LaIr₃Ge₂ (P6/mmm), neutral germanium vacancy, 36-atom cell by r²SCAN => mean radial displacement of the defect's first coordination shell (positive outward) -0.007 Å, maximum atomic displacement in the host lattice 0.108 Å
LuTiSi (P4/nmm), neutral Ti vacancy, 24-atom cell by r²SCAN => mean radial displacement of the defect's first coordination shell (positive outward) -0.029 Å, maximum atomic displacement in the host lattice 0.120 Å
ordered In₀.₅Ga₀.₅P₀.₅As₀.₅ (Cm), neutral phosphorus on the arsenic site (next to 1 Ga and 3 In), 36-atom cell by PBE => mean radial displacement of the defect's first coordination shell (positive outward) -0.065 Å, maximum atomic displacement in the host lattice 0.070 Å
KHgSb (P6₃/mmc), neutral mercury on the antimony site, 24-atom cell by PBEsol => mean radial displacement of the defect's first coordination shell (positive outward) 0.021 Å, maximum atomic displacement in the host lattice 0.053 Å
rock-salt tin monoselenide (Fm3̄m), neutral tin on the selenium site, 32-atom cell by PBEsol => mean radial displacement of the defect's first coordination shell (positive outward) 0.020 Å, maximum atomic displacement in the host lattice 0.020 Å
In₄Al₃P₅As₂ (Cm), neutral arsenic vacancy (next to 3 Al and 1 In), 42-atom cell by PBEsol => mean radial displacement of the defect's first coordination shell (positive outward) -0.276 Å, maximum atomic displacement in the host lattice 0.717 Å
Hf2Zr3MoN6 (Pm), neutral Zr-on-Hf antisite (site 2 of 2), 24-atom cell by PBEsol => mean radial displacement of the defect's first coordination shell (positive outward) 0.020 Å, maximum atomic displacement in the host lattice 0.022 Å
SnSi₅ (P3̄m1), neutral silicon vacancy (site 1 of 5), 36-atom cell by PBEsol => mean radial displacement of the defect's first coordination shell (positive outward) -0.302 Å, maximum atomic displacement in the host lattice 0.646 Å
ordered In₀.₁₂₅Ga₀.₈₇₅As (P1), neutral gallium vacancy (site 6 of 7), 32-atom cell by PBEsol => mean radial displacement of the defect's first coordination shell (positive outward) -0.267 Å, maximum atomic displacement in the host lattice 0.310 Å
ordered W₀.₇₅Mo₀.₂₅Se₁.₅Te₀.₅ (P3m1), neutral tellurium on the selenium site (site 3 of 6), 36-atom cell by PBE+D3(BJ) => mean radial displacement of the defect's first coordination shell (positive outward) 0.072 Å, maximum atomic displacement in the host lattice 0.081 Å
Hf2ZrSn3N8 (P1), neutral Sn vacancy (site 3 of 3), 28-atom cell by PBEsol => mean radial displacement of the defect's first coordination shell (positive outward) 0.408 Å, maximum atomic displacement in the host lattice 0.894 Å
Si₂CGe (R3m), neutral carbon on the germanium site, 28-atom cell by PBE => mean radial displacement of the defect's first coordination shell (positive outward) -0.397 Å, maximum atomic displacement in the host lattice 0.417 Å
MgCu₂ (Fd3̄m), neutral copper vacancy, 24-atom cell by PBE => mean radial displacement of the defect's first coordination shell (positive outward) -0.052 Å, maximum atomic displacement in the host lattice 0.053 Å
MgAl₃ (Cmmm), neutral aluminum vacancy (next to 10 Al and 2 Mg), 32-atom cell by PBEsol => mean radial displacement of the defect's first coordination shell (positive outward) -0.021 Å, maximum atomic displacement in the host lattice 0.120 Å
ordered Hf₀.₂Ti₀.₈N (R3̄m), neutral nitrogen vacancy (site 1 of 3), 40-atom cell by r²SCAN => mean radial displacement of the defect's first coordination shell (positive outward) 0.033 Å, maximum atomic displacement in the host lattice 0.062 Å
B2 YAu (Pm-3m), neutral Y vacancy, 32-atom cell by PBEsol => mean radial displacement of the defect's first coordination shell (positive outward) 0.184 Å, maximum atomic displacement in the host lattice 0.202 Å
ordered In₀.₇₅Ga₀.₂₅P₀.₇₅As₀.₂₅ (R3m), neutral phosphorus vacancy (next to 4 In), 32-atom cell by PBEsol => mean radial displacement of the defect's first coordination shell (positive outward) -0.187 Å, maximum atomic displacement in the host lattice 0.403 Å
Pb3ZrTi2O9 (P4mm), neutral O vacancy (site 6 of 6), 30-atom cell by PBE => mean radial displacement of the defect's first coordination shell (positive outward) 0.086 Å, maximum atomic displacement in the host lattice 0.086 Å
HfGeO₄ (hafnium germanate) (Cmmm), neutral germanium on the hafnium site, 24-atom cell by PBE => mean radial displacement of the defect's first coordination shell (positive outward) -0.104 Å, maximum atomic displacement in the host lattice 0.141 Å
SrMg4Ti (P-6m2), neutral Ti-on-Mg antisite (next to 6 Mg), 36-atom cell by LDA => mean radial displacement of the defect's first coordination shell (positive outward) -0.053 Å, maximum atomic displacement in the host lattice 0.094 Å
ordered In₀.₈Ga₀.₂As (Cm), neutral gallium on the indium site (site 3 of 4), 30-atom cell by PBE => mean radial displacement of the defect's first coordination shell (positive outward) -0.133 Å, maximum atomic displacement in the host lattice 0.154 Å
Ba3Si4 (P42/mnm), neutral Si vacancy (8-fold site), 28-atom cell by PBEsol => mean radial displacement of the defect's first coordination shell (positive outward) -0.159 Å, maximum atomic displacement in the host lattice 0.200 Å
CoCO3 (R-3c), neutral Co vacancy, 40-atom cell by PBE => mean radial displacement of the defect's first coordination shell (positive outward) 0.190 Å, maximum atomic displacement in the host lattice 0.232 Å
LiFeAs (lithium iron arsenide) (P4/nmm), neutral lithium vacancy, 24-atom cell by PBEsol (remark: doubtful) => mean radial displacement of the defect's first coordination shell (positive outward) -0.020 Å, maximum atomic displacement in the host lattice 0.057 Å
ScGaAl2O6 (R3), neutral Al vacancy (site 1 of 2), 40-atom cell by PBE => mean radial displacement of the defect's first coordination shell (positive outward) 0.213 Å, maximum atomic displacement in the host lattice 0.300 Å
β1-NiZn (P4/mmm), neutral zinc vacancy, 32-atom cell by PBEsol => mean radial displacement of the defect's first coordination shell (positive outward) -0.039 Å, maximum atomic displacement in the host lattice 0.057 Å
La3YO6 (Pm), neutral La vacancy (site 1 of 3), 30-atom cell by PBE => mean radial displacement of the defect's first coordination shell (positive outward) 0.310 Å, maximum atomic displacement in the host lattice 1.114 Å
Mg₂TiGeO₆ (R3), neutral germanium vacancy, 40-atom cell by LDA => mean radial displacement of the defect's first coordination shell (positive outward) 0.239 Å, maximum atomic displacement in the host lattice 0.304 Å
VSnO4 (Cmmm), neutral V vacancy, 24-atom cell by PBEsol => mean radial displacement of the defect's first coordination shell (positive outward) 0.152 Å, maximum atomic displacement in the host lattice 0.326 Å
CaGa2P2 (P63/mmc), neutral Ca vacancy, 30-atom cell by PBE => mean radial displacement of the defect's first coordination shell (positive outward) 0.038 Å, maximum atomic displacement in the host lattice 0.061 Å
TiSi₃C₄ (R3m), neutral carbon vacancy (site 1 of 4), 32-atom cell by PBEsol => mean radial displacement of the defect's first coordination shell (positive outward) -0.031 Å, maximum atomic displacement in the host lattice 0.184 Å
ZrMoSi (Fmmm), neutral silicon vacancy, 24-atom cell by PBE => mean radial displacement of the defect's first coordination shell (positive outward) -0.028 Å, maximum atomic displacement in the host lattice 0.122 Å